Q: What does ωB97X-D3(BJ) give for the reactant complex of the gas-phase abstraction HfCl4 + SiCl3 → HfCl3 + SiCl4 (doublet)?
A: The relative entropy at 298 K and 1 bar (vs. separated reactants) is -161.7 J/(mol K), the bond length d_Hf–Si of the additional bond between the two reacting species is 3.10 angstrom, the MBO of the extra Hf–Si bond between the two reactants is 0.26, the Σq_Hirshfeld (atoms of reactant 1) is -0.06 e and the net spin population on the first reactant fragment is 0.29.

Task: estimate the DFT (r2SCAN) result for an H atom (of a hydroxyl; nearest O at 0.976 and 1.97 Å; its O has Ga at 1.90 Å (which has 4 O), In at 2.21 Å (6 O)) at interstitial H (charge +1; as a hydroxyl; nearest metals Ga at 2.4 Å, Ga at 2.7 Å, In at 2.8 Å, Ga at 3.1 Å and Ga at 3.4 Å) in amorphous 3:2:1 indium-gallium-zinc oxide (remark: such values missed their lab check, which had only other elements; a learned potential made the glass).
Answer: nuclear quadrupole coupling constant C_Q of ²H 0.262 MHz and EFG asymmetry parameter η 0.09